DFT results

* Hf2Te [C2/m]: r2SCAN free-carrier plasma frequency 2.13 eV, √⟨v_F²⟩ 2.66 ×10⁵ m/s, electrical resistivity times electron MFP 32.3 ×10⁻¹⁶ Ω m², minimum plasma frequency 1.50 eV, ω$_{p}$,max 2.88 eV, product of resistivity and electron mean free path along the most favourable axis 19.5 ×10⁻¹⁶ Ω m²
* Zr$_{6}$Rh$_{5}$Cu [Immm]: r2SCAN lightness in the CIE L*a*b* color space 72, CIELAB a* 11, CIE 1976 b* coordinate 12, C* (CIELAB color) 16
* LiNiCoF6 [P42nm]: HSE06 magnitude of the largest Co magnetic moment within atomic spheres 3.20 Bohr magnetons, magnitude of the largest Ni magnetic moment within atomic spheres 1.74 Bohr magnetons, magnitude of the largest F magnetic moment within atomic spheres 0.12 Bohr magnetons
* NaLi$_{2}$AsSe$_{4}$ [I$\bar{4}$2m]: r²SCAN+rVV10 hull distance 9 meV per atom, crystal binding energy relative to isolated atoms 3.12 eV atom⁻¹, density ρ 3.74 g/cc
* Ti$_{6}$BN$_{3}$ [P2$_{1}$/m]: r2SCAN per-atom electron population of the occupied Ti(3d) states 2.7, occupied Ti 3d band center relative to the Fermi level -2.29 eV, per-atom electron population of the occupied B(2p) states 2.7, occupied B 2p band center relative to the Fermi level -2.43 eV, per-atom electron population of the occupied N(2p) states 4.1, occupied N 2p band center relative to the Fermi level -5.15 eV
* CaRuPF [P4/nmm]: r2SCAN bare intraband plasma frequency ħω_p 2.75 eV, minimum unscreened plasma energy over polarizations 0.19 eV, lowest plasmon energy 4.56 eV, energy width of the transparent range above the plasmon 0.00 eV, absorptance averaged over the solar spectrum in the opaque limit 63 %, visible light transmission (VLT) through a 10 nm film 30 %
* Mg3BiSb [P21/m]: r²SCAN+rVV10 per-atom electron population of the occupied Sb(5p) states 5.0, Sb 5p-band center vs. VBM (occupied states) -3.00 eV
* Lu$_{2}$PdO$_{4}$ [Cmce]: r²SCAN shifted to the HSE06 gap calculated onset–gap separation (E$_{onset}$ − E$_{gap}$) 0.75 eV, photon energy at which the direct absorption coefficient reaches 10 μm⁻¹ 2.90 eV, α at 589 nm (direct transitions only) 0.00 per μm, maximum theoretical PV efficiency for a 0.5-micrometer-thick absorber (direct absorption only) 4.9 %